Calculations on cubic BeSe (No. 216) (tensile loading in the [110] direction, uniaxial stress state) with DFT-r2SCAN yield a transverse strain (along [001], at 1% tensile strain) of -0.4 %, a transverse strain (along [001], at 2.5% tensile strain) of -1.0 %, a transverse strain (along [001], at 5% tensile strain) of -2.0 %, a transverse strain (along [001], at 7.5% tensile strain) of -3.0 %, a transverse strain (along [001], at 10% tensile strain) of -4.1 % and a transverse strain (along [001], at 12.5% tensile strain) of -5.2 %.